Calculated properties

surface reaction CH3OH_ads → CH2OH_ads + H_ads on Mo(321) with 2.7 × 10¹⁴ cm⁻² of preadsorbed CH2CHCH2, surface cell area 1.11 nm² | harmonic transition-state theory on rev-vdW-DF2 (remark: this method missed its lab check on clean surfaces' barriers; the layer rearranges into a higher form than its reference, and a lower one may exist) | log₁₀ of the forward rate constant kf (s⁻¹) at 200 °C 6.9 | log₁₀ of the forward rate constant kf (s⁻¹) at 300 °C 7.9 | log₁₀ of the forward rate constant kf (s⁻¹) at 400 °C 8.6 | base-10 logarithm of the per-site reverse rate constant in s⁻¹ at 300 °C and unit coverages 1.7
reaction Rh(cod)(Cp)* → Rh(cyclo[CCH2CH2CHCHCH2CH2CH])(Cp)* + H* on Rh(211) precovered with 11.2 H per nm², 1.78 nm² cell, cod: 1,5-cyclooctadiene | harmonic transition-state theory on optB88-vdW//rev-vdW-DF2 (remark: the same calculation in rev-vdW-DF2 missed its lab check on clean surfaces' barriers; an adsorbate's ring lies on the surface, and has nearly left its metal; the barrier may be too high, as the path starts above the reactants' lowest state; may be too fast, as any rise to the separated fragments isn't counted) | log₁₀ of the forward rate constant kf (s⁻¹) at 200 °C 0.0 | log₁₀ of the forward rate constant kf (s⁻¹) at 300 °C 2.1 | log₁₀ of the forward rate constant kf (s⁻¹) at 400 °C 3.7
reaction Al(dmap)I* → Al(dmap)* + I* on Al-terminated Ni2Al3(10-11), dmap: 1-dimethylamino-2-propoxide | harmonic transition-state theory on r2SCAN+rVV10//rev-vdW-DF2 (remark: the same calculation in rev-vdW-DF2 missed its lab check on barriers) | log₁₀ of the forward rate constant kf (s⁻¹) at 200 °C 9.5 | log₁₀ of the forward rate constant kf (s⁻¹) at 300 °C 10.1 | log₁₀ of the forward rate constant kf (s⁻¹) at 400 °C 10.5 | base-10 logarithm of the per-site reverse rate constant in s⁻¹ at 300 °C and unit coverages 9.0
reaction SiI2CH3* → SiICH3* + I* on Si-terminated ZrSi2(021) (axes c < a < b) | harmonic transition-state theory on RPBE//rev-vdW-DF2 | log₁₀ of the forward rate constant kf (s⁻¹) at 200 °C 9.3 | log₁₀ of the forward rate constant kf (s⁻¹) at 300 °C 9.9 | log₁₀ of the forward rate constant kf (s⁻¹) at 400 °C 10.4 | base-10 logarithm of the per-site reverse rate constant in s⁻¹ at 300 °C and unit coverages 2.0
decomposition of Ni(CH2CHCH2)2* to Ni(CH2CHCH2)(CH2CHCH)* + H* over Al/Ni-terminated NiAl(110) in the presence of coadsorbed CH3CH(CH2)CH3 (2.1 nm⁻²), surface cell area 0.94 nm² | harmonic transition-state theory on optB88-vdW//rev-vdW-DF2 (remark: the same calculation in rev-vdW-DF2 missed its lab check on clean surfaces' barriers; may be too fast, as any rise to the separated fragments isn't counted) | log₁₀ of the forward rate constant kf (s⁻¹) at 200 °C 10.4 | log₁₀ of the forward rate constant kf (s⁻¹) at 300 °C 10.9 | log₁₀ of the forward rate constant kf (s⁻¹) at 400 °C 11.3 | log10 of the probability of reaction per impinging gas molecule at 300 °C, provided the layer does not block it -0.4
the reaction CH3CH2C* → CH3CHC* + H* on Al/Cu-terminated η2-CuAl(001) (axes b < c < a) | harmonic transition-state theory on r2SCAN+rVV10//rev-vdW-DF2 (remark: the same calculation in rev-vdW-DF2 missed its lab check on barriers) | log₁₀ of the forward rate constant kf (s⁻¹) at 200 °C 2.0 | log₁₀ of the forward rate constant kf (s⁻¹) at 300 °C 3.9 | log₁₀ of the forward rate constant kf (s⁻¹) at 400 °C 5.2 | base-10 logarithm of the per-site reverse rate constant in s⁻¹ at 300 °C and unit coverages 8.0
Ti(C6H6)2(ads) → Ti(C6H6)(ads) + C6H6(ads) on C49-TiSi2(021) (Si termination, a < c < b) | harmonic transition-state theory on optB88-vdW//rev-vdW-DF2 (remark: the same calculation in rev-vdW-DF2 missed its lab check on barriers; the path may rise further; only an estimate, as no saddle converged) | log₁₀ of the forward rate constant kf (s⁻¹) at 200 °C 10.3 | log₁₀ of the forward rate constant kf (s⁻¹) at 300 °C 10.7 | log₁₀ of the forward rate constant kf (s⁻¹) at 400 °C 11.0 | base-10 logarithm of the per-site reverse rate constant in s⁻¹ at 300 °C and unit coverages -8.0 | base-10 logarithm of the reactive sticking coefficient at 300 °C 0.0
the reaction IrO(hfac)* → Ir(hfac)* + O* on Ir(100), hfac: hexafluoroacetylacetonate | harmonic transition-state theory on RPBE//rev-vdW-DF2 (remark: the barrier may be far too high, as the path may not begin at the reactant's lowest pose) | log₁₀ of the forward rate constant kf (s⁻¹) at 200 °C 3.9 | log₁₀ of the forward rate constant kf (s⁻¹) at 300 °C 5.4 | log₁₀ of the forward rate constant kf (s⁻¹) at 400 °C 6.5 | base-10 logarithm of the per-site reverse rate constant in s⁻¹ at 300 °C and unit coverages 5.6
the reaction Ru(chd)(CO)3* → Ru(chd)(CO)2* + CO* on Ru(10-15) precovered with 1.2 chd per nm², 1.69 nm² cell, chd: 1,3-cyclohexadiene | harmonic transition-state theory on optB88-vdW//rev-vdW-DF2 (remark: the same calculation in rev-vdW-DF2 missed its lab check on clean surfaces' barriers; an adsorbed state may be short-lived; may be too fast, as any rise to the separated fragments isn't counted) | log₁₀ of the forward rate constant kf (s⁻¹) at 200 °C 8.6 | log₁₀ of the forward rate constant kf (s⁻¹) at 300 °C 9.2 | log₁₀ of the forward rate constant kf (s⁻¹) at 400 °C 9.5
the reaction CO* → C* + O* on Ru/Si-terminated CsCl-type RuSi(110) precovered with 6.2 CO per nm², 0.97 nm² cell | harmonic transition-state theory on optB88-vdW//rev-vdW-DF2 (remark: the same calculation in rev-vdW-DF2 missed its lab check on clean surfaces' barriers; the surface itself rearranges) | log₁₀ of the forward rate constant kf (s⁻¹) at 200 °C -11.1 | log₁₀ of the forward rate constant kf (s⁻¹) at 300 °C -7.1 | log₁₀ of the forward rate constant kf (s⁻¹) at 400 °C -4.2 | base-10 logarithm of the per-site reverse rate constant in s⁻¹ at 300 °C and unit coverages -2.6 | log10 of the probability of reaction per impinging gas molecule at 300 °C, provided the layer does not block it -11.9
reaction PtF6* → PtF5* + F* on Si-terminated PtSi(011) (axes b < a < c) precovered with 2.5 H per nm², surface cell area 1.58 nm² | harmonic transition-state theory on r2SCAN+rVV10//rev-vdW-DF2 (remark: the same calculation in rev-vdW-DF2 missed its lab check on clean surfaces' barriers; it may split as it lands; may be too fast, as any rise to the separated fragments isn't counted; further bonds break past the saddle) | log₁₀ of the forward rate constant kf (s⁻¹) at 200 °C 12.0 | log₁₀ of the forward rate constant kf (s⁻¹) at 300 °C 12.2 | log₁₀ of the forward rate constant kf (s⁻¹) at 400 °C 12.3
CHCCHC* dissociation to CCHCC* + H* on the RuAl(110) surface exposing both Al and Ru | harmonic transition-state theory on optB88-vdW//rev-vdW-DF2 (remark: the same calculation in rev-vdW-DF2 missed its lab check on barriers) | log₁₀ of the forward rate constant kf (s⁻¹) at 200 °C 6.0 | log₁₀ of the forward rate constant kf (s⁻¹) at 300 °C 7.3 | log₁₀ of the forward rate constant kf (s⁻¹) at 400 °C 8.2 | base-10 logarithm of the per-site reverse rate constant in s⁻¹ at 300 °C and unit coverages 6.5
reaction SiH3CH3* → CH3* + SiH3* on Si-terminated tetragonal MoSi2(112) precovered with 6.5 CH3 per nm², surface cell area 1.24 nm² | harmonic transition-state theory on optB88-vdW//rev-vdW-DF2 (remark: the same calculation in rev-vdW-DF2 missed its lab check on clean surfaces' barriers; the surface itself rearranges; the layer rearranges into a lower form than its reference; the layer has a lower arrangement that the search missed; the barrier may be far too high, as the path may not begin at the reactant's lowest pose; counts from the reactant's rearranged layer; the top may be too high, as its layer is in a higher form than the reactant's; may include a further rebuilding of the surface) | log₁₀ of the forward rate constant kf (s⁻¹) at 200 °C -22.1 | log₁₀ of the forward rate constant kf (s⁻¹) at 300 °C -16.4 | log₁₀ of the forward rate constant kf (s⁻¹) at 400 °C -12.4
reaction CoCp(CO)2* → CoCp(CO)* + CO* on Si-terminated CoSi2(111) precovered with 8.1 Cl per nm², surface cell area 1.49 nm² | harmonic transition-state theory on r2SCAN+rVV10//rev-vdW-DF2 (remark: the same calculation in rev-vdW-DF2 missed its lab check on clean surfaces' barriers; the surface itself rearranges; may be too fast, as any rise to the separated fragments isn't counted) | log₁₀ of the forward rate constant kf (s⁻¹) at 200 °C 0.5 | log₁₀ of the forward rate constant kf (s⁻¹) at 300 °C 2.8 | log₁₀ of the forward rate constant kf (s⁻¹) at 400 °C 4.3 | log10 of the probability of reaction per impinging gas molecule at 300 °C, provided the layer does not block it -9.6
reaction NbI5* → NbI4* + I* on Si-terminated NbSi2(10-12) precovered with 3.3 N(CH3)2 per nm², surface cell area 1.53 nm² | harmonic transition-state theory on rev-vdW-DF2 (remark: this method missed its lab check on clean surfaces' barriers; the barrier may be too high, as the path starts above the reactants' lowest state; the saddle has no imaginary mode on a rigid slab; the surface itself rearranges; the layer rearranges into a higher form than its reference, and a lower one may exist; the search may have missed a lower arrangement of the layer; may be too fast, as any rise to the separated fragments isn't counted) | log₁₀ of the forward rate constant kf (s⁻¹) at 200 °C 2.0 | log₁₀ of the forward rate constant kf (s⁻¹) at 300 °C 3.9 | log₁₀ of the forward rate constant kf (s⁻¹) at 400 °C 5.1 | log10 of the probability of reaction per impinging gas molecule at 300 °C, provided the layer does not block it 0.0
CH3C(C)NCCHN* dissociation to CH3C(C)NC* and HCN* on Al–Co-terminated CoAl(110) with an adlayer of 14.3 Al atoms nm⁻², surface cell area 0.91 nm² | harmonic transition-state theory on RPBE//rev-vdW-DF2 (remark: an adsorbed state may be short-lived; the barrier may be too high, as the path starts above the reactants' lowest state; the surface itself rearranges; the barrier may be too low, as DFT didn't follow the whole path) | log₁₀ of the forward rate constant kf (s⁻¹) at 200 °C -3.5 | log₁₀ of the forward rate constant kf (s⁻¹) at 300 °C -0.5 | log₁₀ of the forward rate constant kf (s⁻¹) at 400 °C 1.7
the reaction cyclo[CCHCHCHCH]* → CHCHCHCHC* on Al/Cu-terminated θ-CuAl2(101) | harmonic transition-state theory on optB88-vdW//rev-vdW-DF2 (remark: the same calculation in rev-vdW-DF2 missed its lab check on barriers) | log₁₀ of the forward rate constant kf (s⁻¹) at 200 °C -4.3 | log₁₀ of the forward rate constant kf (s⁻¹) at 300 °C -1.3 | log₁₀ of the forward rate constant kf (s⁻¹) at 400 °C 0.9 | common logarithm of the rate constant of the back reaction in s⁻¹ at 300 °C 3.7
the reaction CH3CH* → CH3* + CH* on Al-terminated D023-ZrAl3(110) | harmonic transition-state theory on r2SCAN+rVV10//rev-vdW-DF2 (remark: the same calculation in rev-vdW-DF2 missed its lab check on barriers) | log₁₀ of the forward rate constant kf (s⁻¹) at 200 °C -5.9 | log₁₀ of the forward rate constant kf (s⁻¹) at 300 °C -2.5 | log₁₀ of the forward rate constant kf (s⁻¹) at 400 °C -0.2 | base-10 logarithm of the per-site reverse rate constant in s⁻¹ at 300 °C and unit coverages -3.8
the reaction Hf(NH3)F2* → Hf(NH2)(HF)F* on Hf/N-terminated HfN(100) | harmonic transition-state theory on rev-vdW-DF2 (remark: this method missed its lab check on barriers; the path's real top is probably higher; probably too high; only an estimate, as no saddle converged) | log₁₀ of the forward rate constant kf (s⁻¹) at 200 °C -12.6 | log₁₀ of the forward rate constant kf (s⁻¹) at 300 °C -7.9 | log₁₀ of the forward rate constant kf (s⁻¹) at 400 °C -4.6 | common logarithm of the rate constant of the back reaction in s⁻¹ at 300 °C 4.8
the reaction Si3H8* → SiH3SiH2SiH2* + H* on Si-terminated MnP-type RhSi(011) (axes b < a < c) precovered with 8.8 Cl per nm², 1.58 nm² cell | harmonic transition-state theory on r2SCAN+rVV10//rev-vdW-DF2 (remark: the same calculation in rev-vdW-DF2 missed its lab check on clean surfaces' barriers; the barrier may be too low, as DFT didn't follow the whole path) | log₁₀ of the forward rate constant kf (s⁻¹) at 200 °C 12.7 | log₁₀ of the forward rate constant kf (s⁻¹) at 300 °C 12.7 | log₁₀ of the forward rate constant kf (s⁻¹) at 400 °C 12.8 | base-10 logarithm of the per-site reverse rate constant in s⁻¹ at 300 °C and unit coverages -1.3 | log10 of the probability of reaction per impinging gas molecule at 300 °C, provided the layer does not block it 0.0
splitting of surface-bound MoBr4 into adsorbed MoBr3 and one bromine adatom on the silicon-terminated (110) face of Mo3Si precovered with 14.8 hydrogen atoms per square nanometer, surface cell area 1.35 nm² | harmonic transition-state theory on r2SCAN+rVV10//rev-vdW-DF2 (remark: the same calculation in rev-vdW-DF2 missed its lab check on clean surfaces' barriers; the layer rearranges into a higher form than its reference, and a lower one may exist; an adsorbed state may be short-lived; may be too fast, as any rise to the separated fragments isn't counted) | log₁₀ of the forward rate constant kf (s⁻¹) at 200 °C 8.4 | log₁₀ of the forward rate constant kf (s⁻¹) at 300 °C 9.1 | log₁₀ of the forward rate constant kf (s⁻¹) at 400 °C 9.7
CH3CC* dissociation to CH2CC* + H* on the Ti5Si3(0001) surface exposing both Si and Ti | harmonic transition-state theory on r2SCAN+rVV10//rev-vdW-DF2 (remark: the same calculation in rev-vdW-DF2 missed its lab check on barriers; run without spin, with rev-vdW-DF2's change with spin added; the program warned about an electronic state) | log₁₀ of the forward rate constant kf (s⁻¹) at 200 °C -2.0 | log₁₀ of the forward rate constant kf (s⁻¹) at 300 °C 0.5 | log₁₀ of the forward rate constant kf (s⁻¹) at 400 °C 2.3 | base-10 logarithm of the per-site reverse rate constant in s⁻¹ at 300 °C and unit coverages -1.8
Cp abstraction from adsorbed AlCpCl2, giving adsorbed AlCl2 and adsorbed Cp, on Al/Ir-terminated IrAl(110) | harmonic transition-state theory on r2SCAN+rVV10//rev-vdW-DF2 (remark: the same calculation in rev-vdW-DF2 missed its lab check on barriers; an adsorbate's ring lies on the surface, and has nearly left its metal) | log₁₀ of the forward rate constant kf (s⁻¹) at 200 °C 3.6 | log₁₀ of the forward rate constant kf (s⁻¹) at 300 °C 5.6 | log₁₀ of the forward rate constant kf (s⁻¹) at 400 °C 6.9
Si3H8* → SiH3SiH2SiH2* + H* on O-precovered, Si-terminated tetragonal WSi2(112) (12.9 O/nm²), surface cell area 1.24 nm² | harmonic transition-state theory on rev-vdW-DF2 (remark: this method missed its lab check on clean surfaces' barriers; the surface itself rearranges; it may split as it lands; may include a further rebuilding of the surface) | log₁₀ of the forward rate constant kf (s⁻¹) at 200 °C 0.0 | log₁₀ of the forward rate constant kf (s⁻¹) at 300 °C 2.2 | log₁₀ of the forward rate constant kf (s⁻¹) at 400 °C 3.8